At the harmonic transition-state theory on rev-vdW-DF2 level, the reaction HI* → H* + I* on Al/Ni-terminated NiAl(110) precovered with 10.7 O per nm² (0.94 nm² cell) (remark: this method missed its lab check on clean surfaces' barriers; the surface itself rearranges; an adsorbed state may be short-lived; the saddle is mainly another motion than the bond's breaking) shows a log10 of the forward rate constant in s⁻¹ (200 °C) of 11.2, a log10 of the forward rate constant in s⁻¹ (300 °C) of 11.6 and a log10 of the forward rate constant in s⁻¹ (400 °C) of 11.8.
At the harmonic transition-state theory on RPBE//rev-vdW-DF2 level, dissociation of adsorbed cyclo[C(CH2CH3)CH2CH2CH2CH2] into cyclo[C(CH2CH3)CH2CH2CH2CH]* and H* on Ru(10-15) shows a log10 of the forward rate constant in s⁻¹ (200 °C) of 12.9, a log10 of the forward rate constant in s⁻¹ (300 °C) of 13.0, a log10 of the forward rate constant in s⁻¹ (400 °C) of 13.0 and a log10 of the backward rate constant in s⁻¹ (300 °C, per site at unit coverages) of 6.4.
According to harmonic transition-state theory on r2SCAN+rVV10//rev-vdW-DF2, the dissociation of adsorbed CH3CO into adsorbed CH3C and O on the Al/Co-terminated CoAl(110) surface (remark: the same calculation in rev-vdW-DF2 missed its lab check on barriers; the slab's lower magnetic state isn't used) has a log10 of the forward rate constant in s⁻¹ (200 °C) of 7.8, a log10 of the forward rate constant in s⁻¹ (300 °C) of 8.7, a log10 of the forward rate constant in s⁻¹ (400 °C) of 9.3 and a log10 of the backward rate constant in s⁻¹ (300 °C, per site at unit coverages) of 0.6.
According to harmonic transition-state theory on r2SCAN+rVV10//rev-vdW-DF2, the splitting of adsorbed N2 into 2 adsorbed nitrogen atoms on the silicon-terminated (112) face of tetragonal MoSi2 already carrying 9.7 nitrogen atoms per square nanometer (1.24 nm² cell) (remark: the same calculation in rev-vdW-DF2 missed its lab check on clean surfaces' barriers; the surface itself rearranges; the layer has a lower arrangement that the search missed; may include a further rebuilding of the surface) has a log10 of the forward rate constant in s⁻¹ (200 °C) of 2.7, a log10 of the forward rate constant in s⁻¹ (300 °C) of 3.8 and a log10 of the forward rate constant in s⁻¹ (400 °C) of 4.5.
According to harmonic transition-state theory on rev-vdW-DF2, the reaction SiN* → N* + Si* on Ir(111) (remark: this method missed its lab check on barriers) has a log10 of the forward rate constant in s⁻¹ (200 °C) of 10.0, a log10 of the forward rate constant in s⁻¹ (300 °C) of 10.4, a log10 of the forward rate constant in s⁻¹ (400 °C) of 10.7 and a log10 of the backward rate constant in s⁻¹ (300 °C, per site at unit coverages) of 5.3.
At the harmonic transition-state theory on optB88-vdW//rev-vdW-DF2 level, the reaction cyclo[C(CCH2)CCHCHCH]* → cyclo[CCCHCHCH]* + CH2C* on Ru/Si-terminated CsCl-type RuSi(110) (remark: the same calculation in rev-vdW-DF2 missed its lab check on barriers) shows a log10 of the forward rate constant in s⁻¹ (200 °C) of -3.6, a log10 of the forward rate constant in s⁻¹ (300 °C) of -0.6, a log10 of the forward rate constant in s⁻¹ (400 °C) of 1.5 and a log10 of the backward rate constant in s⁻¹ (300 °C, per site at unit coverages) of 7.0.
According to harmonic transition-state theory on optB88-vdW//rev-vdW-DF2, the reaction Mo(NH)F* → MoNF* + H* on Mo/N-terminated β-Mo2N(001) (remark: the same calculation in rev-vdW-DF2 missed its lab check on barriers) has a log10 of the forward rate constant in s⁻¹ (200 °C) of 1.5, a log10 of the forward rate constant in s⁻¹ (300 °C) of 3.6, a log10 of the forward rate constant in s⁻¹ (400 °C) of 5.0 and a log10 of the backward rate constant in s⁻¹ (300 °C, per site at unit coverages) of 3.7.
According to harmonic transition-state theory on r2SCAN+rVV10//rev-vdW-DF2, dissociation of adsorbed N2H4 into 2 adsorbed NH2 on Mo(110) at a F precoverage of 7.1 nm⁻² (1.12 nm² cell) (remark: the same calculation in rev-vdW-DF2 missed its lab check on clean surfaces' barriers; the layer rearranges into a higher form than its reference, and a lower one may exist) has a log10 of the forward rate constant in s⁻¹ (200 °C) of 8.3, a log10 of the forward rate constant in s⁻¹ (300 °C) of 9.3, a log10 of the forward rate constant in s⁻¹ (400 °C) of 10.0 and a log10 of the backward rate constant in s⁻¹ (300 °C, per site at unit coverages) of -11.2.
According to harmonic transition-state theory on r2SCAN+rVV10//rev-vdW-DF2, the surface reaction CH2CHCHCH2O(ads) + O(ads) → CH2CHCHCHO(ads) + OH(ads) on Rh(211) (remark: the same calculation in rev-vdW-DF2 missed its lab check on barriers; the slab's lower magnetic state isn't used) has a log10 of the forward rate constant in s⁻¹ (200 °C, per site at unit coverages) of 0.1, a log10 of the forward rate constant in s⁻¹ (300 °C, per site at unit coverages) of 2.4, a log10 of the forward rate constant in s⁻¹ (400 °C, per site at unit coverages) of 3.9 and a log10 of the backward rate constant in s⁻¹ (300 °C, per site at unit coverages) of -7.0.
According to harmonic transition-state theory on optB88-vdW//rev-vdW-DF2, the reaction CCHCHO* → CCHCO* + H* on Co(0001) (remark: the same calculation in rev-vdW-DF2 missed its lab check on barriers) has a log10 of the forward rate constant in s⁻¹ (200 °C) of 7.4, a log10 of the forward rate constant in s⁻¹ (300 °C) of 8.3, a log10 of the forward rate constant in s⁻¹ (400 °C) of 9.0 and a log10 of the backward rate constant in s⁻¹ (300 °C, per site at unit coverages) of 8.7.
At the harmonic transition-state theory on rev-vdW-DF2 level, RuF4* → RuF3* + F* on the Al-terminated RuAl(100) surface (remark: this method missed its lab check on barriers; further bonds break past the saddle) shows a log10 of the forward rate constant in s⁻¹ (200 °C) of 6.9, a log10 of the forward rate constant in s⁻¹ (300 °C) of 8.1, a log10 of the forward rate constant in s⁻¹ (400 °C) of 8.9 and a log10 of the backward rate constant in s⁻¹ (300 °C, per site at unit coverages) of 8.4.
According to harmonic transition-state theory on RPBE//rev-vdW-DF2, CH3N(ads) → CH2N(ads) + H(ads) on HfSi(210) (Si termination, b < c < a setting) has a log10 of the forward rate constant in s⁻¹ (200 °C) of 2.5, a log10 of the forward rate constant in s⁻¹ (300 °C) of 4.3, a log10 of the forward rate constant in s⁻¹ (400 °C) of 5.5 and a log10 of the backward rate constant in s⁻¹ (300 °C, per site at unit coverages) of 10.1.
At the harmonic transition-state theory on RPBE//rev-vdW-DF2 level, the reaction WH2(Cp)* → WH(Cp)* + H* on W(110) shows a log10 of the forward rate constant in s⁻¹ (200 °C) of 10.4, a log10 of the forward rate constant in s⁻¹ (300 °C) of 10.8, a log10 of the forward rate constant in s⁻¹ (400 °C) of 11.1 and a log10 of the backward rate constant in s⁻¹ (300 °C, per site at unit coverages) of 10.0.
According to harmonic transition-state theory on optB88-vdW//rev-vdW-DF2, CH3NH(ads) → CH3N(ads) + H(ads) on Ni-terminated δ-Ni2Si(100) (axes b < a < c) (remark: the same calculation in rev-vdW-DF2 missed its lab check on barriers) has a log10 of the forward rate constant in s⁻¹ (200 °C) of -1.0, a log10 of the forward rate constant in s⁻¹ (300 °C) of 1.5, a log10 of the forward rate constant in s⁻¹ (400 °C) of 3.2 and a log10 of the backward rate constant in s⁻¹ (300 °C, per site at unit coverages) of 4.6.
At the harmonic transition-state theory on optB88-vdW//rev-vdW-DF2 level, CH2NH2* → CHNH2* + H* on the Al-terminated Al3Ti(110) surface (remark: the same calculation in rev-vdW-DF2 missed its lab check on barriers) shows a log10 of the forward rate constant in s⁻¹ (200 °C) of 3.3, a log10 of the forward rate constant in s⁻¹ (300 °C) of 4.9, a log10 of the forward rate constant in s⁻¹ (400 °C) of 6.1 and a log10 of the backward rate constant in s⁻¹ (300 °C, per site at unit coverages) of 10.2.
At the harmonic transition-state theory on rev-vdW-DF2 level, the reaction Al(CH3CH(CH2)CH3)* → Al* + CH3CH(CH2)CH3* on Al/Ir-terminated IrAl(110) (remark: this method missed its lab check on barriers; a much lower path may exist) shows a log10 of the forward rate constant in s⁻¹ (200 °C) of -3.1, a log10 of the forward rate constant in s⁻¹ (300 °C) of -0.3, a log10 of the forward rate constant in s⁻¹ (400 °C) of 1.6 and a log10 of the backward rate constant in s⁻¹ (300 °C, per site at unit coverages) of 6.0.
According to harmonic transition-state theory on rev-vdW-DF2, the dissociation of adsorbed SiHF2 into adsorbed SiF2 and H on the Co/Si-terminated CoSi2(110) surface (remark: this method missed its lab check on barriers) has a log10 of the forward rate constant in s⁻¹ (200 °C) of 12.6, a log10 of the forward rate constant in s⁻¹ (300 °C) of 12.7, a log10 of the forward rate constant in s⁻¹ (400 °C) of 12.9 and a log10 of the backward rate constant in s⁻¹ (300 °C, per site at unit coverages) of 12.7.
According to harmonic transition-state theory on rev-vdW-DF2, the reaction of adsorbed Ta(NH)I5 with adsorbed H to form adsorbed Ta(NH)I4 and HI on the N-terminated (10-11) surface of ε-TaN (remark: this method missed its lab check on barriers; a pose with a barely broken bond is lower; the barrier may be far too high, as the path may not begin at the reactant's lowest pose; probably too high; only an estimate, as no saddle converged) has a log10 of the forward rate constant in s⁻¹ (200 °C, per site at unit coverages) of -8.1, a log10 of the forward rate constant in s⁻¹ (300 °C, per site at unit coverages) of -4.0 and a log10 of the forward rate constant in s⁻¹ (400 °C, per site at unit coverages) of -1.1.
At the harmonic transition-state theory on r2SCAN+rVV10//rev-vdW-DF2 level, the reaction CH3NH* → CH3* + NH* on Si-terminated TiSi(210) (axes b < c < a) (remark: the same calculation in rev-vdW-DF2 missed its lab check on barriers) shows a log10 of the forward rate constant in s⁻¹ (200 °C) of -0.9, a log10 of the forward rate constant in s⁻¹ (300 °C) of 1.6, a log10 of the forward rate constant in s⁻¹ (400 °C) of 3.4 and a log10 of the backward rate constant in s⁻¹ (300 °C, per site at unit coverages) of -5.7.
According to harmonic transition-state theory on RPBE//rev-vdW-DF2, the surface reaction AlBrI2* → AlI2* + Br* on the Al-terminated γ-TiAl(110) surface has a log10 of the forward rate constant in s⁻¹ (200 °C) of 11.7, a log10 of the forward rate constant in s⁻¹ (300 °C) of 11.8, a log10 of the forward rate constant in s⁻¹ (400 °C) of 11.9, a log10 of the backward rate constant in s⁻¹ (300 °C, per site at unit coverages) of 11.1 and a log10 of the reaction probability per collision from the gas (300 °C) of 0.0.
According to harmonic transition-state theory on optB88-vdW//rev-vdW-DF2, Al(CH3)2BrCl* → Al(CH3)2Br* + Cl* on the Al-terminated Al3Ta(110) surface (remark: the same calculation in rev-vdW-DF2 missed its lab check on barriers; an earlier saddle may be higher) has a log10 of the forward rate constant in s⁻¹ (200 °C) of 6.6, a log10 of the forward rate constant in s⁻¹ (300 °C) of 7.7, a log10 of the forward rate constant in s⁻¹ (400 °C) of 8.4 and a log10 of the backward rate constant in s⁻¹ (300 °C, per site at unit coverages) of 7.5.
According to harmonic transition-state theory on r2SCAN+rVV10//rev-vdW-DF2, the reaction Ti(CH3CH(CH3)O)* → Ti* + CH3CH(CH3)O* on N/Ti-terminated TiN(100) (remark: the same calculation in rev-vdW-DF2 missed its lab check on barriers) has a log10 of the forward rate constant in s⁻¹ (200 °C) of -4.2, a log10 of the forward rate constant in s⁻¹ (300 °C) of -1.3, a log10 of the forward rate constant in s⁻¹ (400 °C) of 0.7 and a log10 of the backward rate constant in s⁻¹ (300 °C, per site at unit coverages) of 11.3.
At the harmonic transition-state theory on optB88-vdW//rev-vdW-DF2 level, *BN(C(CH3)(NCH3))(CH3) dissociation to *Me-amd + *B on Cu(111) (Me-amd: N,N'-dimethylacetamidinate) (remark: the same calculation in rev-vdW-DF2 missed its lab check on barriers) shows a log10 of the forward rate constant in s⁻¹ (200 °C) of -10.0, a log10 of the forward rate constant in s⁻¹ (300 °C) of -6.1, a log10 of the forward rate constant in s⁻¹ (400 °C) of -3.4 and a log10 of the backward rate constant in s⁻¹ (300 °C, per site at unit coverages) of 10.2.
At the harmonic transition-state theory on rev-vdW-DF2 level, the surface reaction CCHCHCHCO_ads → CHCHCHC_ads + CO_ads over Ni(111) (remark: this method missed its lab check on barriers) shows a log10 of the forward rate constant in s⁻¹ (200 °C) of 8.7, a log10 of the forward rate constant in s⁻¹ (300 °C) of 9.5, a log10 of the forward rate constant in s⁻¹ (400 °C) of 10.1 and a log10 of the backward rate constant in s⁻¹ (300 °C, per site at unit coverages) of 2.6.
According to harmonic transition-state theory on optB88-vdW//rev-vdW-DF2, SiI2CH2CHCH2* ⟶ SiICH2CHCH2* + I* at the Si-terminated (011) facet of IrSi (lattice constants b < a < c) (remark: the same calculation in rev-vdW-DF2 missed its lab check on barriers; the saddle has no imaginary mode on a rigid slab) has a log10 of the forward rate constant in s⁻¹ (200 °C) of 11.0, a log10 of the forward rate constant in s⁻¹ (300 °C) of 11.2, a log10 of the forward rate constant in s⁻¹ (400 °C) of 11.4 and a log10 of the backward rate constant in s⁻¹ (300 °C, per site at unit coverages) of 7.1.
At the harmonic transition-state theory on r2SCAN+rVV10//rev-vdW-DF2 level, the reaction SiH2Cl* → SiHCl* + H* on Ni/Si-terminated NiSi(010) (axes b < a < c) (remark: the same calculation in rev-vdW-DF2 missed its lab check on barriers; the barrier may be too low, as DFT didn't follow the whole path) shows a log10 of the forward rate constant in s⁻¹ (200 °C) of 10.9, a log10 of the forward rate constant in s⁻¹ (300 °C) of 11.3, a log10 of the forward rate constant in s⁻¹ (400 °C) of 11.6 and a log10 of the backward rate constant in s⁻¹ (300 °C, per site at unit coverages) of 3.5.
According to harmonic transition-state theory on optB88-vdW//rev-vdW-DF2, the reaction Al(dmap)I2* → AlI2* + dmap* on Al-terminated θ-CuAl2(001) (dmap: 1-dimethylamino-2-propoxide) (remark: the same calculation in rev-vdW-DF2 missed its lab check on barriers; DFT didn't follow the whole path) has a log10 of the forward rate constant in s⁻¹ (200 °C) of 1.0, a log10 of the forward rate constant in s⁻¹ (300 °C) of 3.2, a log10 of the forward rate constant in s⁻¹ (400 °C) of 4.7, a log10 of the backward rate constant in s⁻¹ (300 °C, per site at unit coverages) of 3.9 and a log10 of the reaction probability per collision from the gas (300 °C) of 0.0.